* ordered MoS₀.₅Se₁.₅, sheet: DFT (PBE) hole effective mass m_h* harmonically averaged over directions 0.597 m₀
* hexagonal Na₅AgTe₃ (sodium silver telluride) (P6̄2m, #189): DFT (PBEsol) (remark: doubtful) hole effective mass m_h* harmonically averaged over directions 0.789 m₀
* CsRbFCl (P4mm): DFT-LDA (remark: doubtful) hole effective mass m_h* harmonically averaged over directions 2.243 m₀
* α-Si₃N₄ (P31c, #159): DFT (PBE) (remark: doubtful) hole effective mass m_h* harmonically averaged over directions 1.397 m₀
* tetragonal BiLiOS (P4/nmm, #129): r2SCAN meta-GGA (remark: doubtful) hole effective mass m_h* harmonically averaged over directions 0.946 m₀
* orthorhombic ScTaO₄ (scandium tantalum oxide) (Cmmm, #65): DFT (PBE) hole effective mass m_h* harmonically averaged over directions 2.196 m₀
* orthorhombic BaSnZr₂O₆ (barium tin zirconium oxide) (Pmm2, #25), (010) plane strained biaxially by -3.6%: r2SCAN meta-GGA (remark: doubtful) hole effective mass m_h* harmonically averaged over directions 1.408 m₀
* orthorhombic MgCdHF₃ (Cmcm, #63): DFT (PBEsol) (remark: doubtful) hole effective mass m_h* harmonically averaged over directions 2.291 m₀
* tetragonal MgTe₃ (magnesium telluride) (P4̄2₁m, #113): r2SCAN meta-GGA (remark: doubtful) hole effective mass m_h* harmonically averaged over directions 0.361 m₀
* GaAl3B2As6 (Cm), -1.5% biaxial strain in the (001) plane: DFT-LDA hole effective mass m_h* harmonically averaged over directions 0.209 m₀
* CaCl2 (P42/mnm), at 3 GPa: WC hole effective mass m_h* harmonically averaged over directions 1.949 m₀
* wurtzite BP, (0001) plane strained biaxially by +1%: DFT (PBE) hole effective mass m_h* harmonically averaged over directions 0.358 m₀, E_strained − E_unstrained 2.865 meV atom⁻¹, mean biaxial stress (tension positive) 4.389 GPa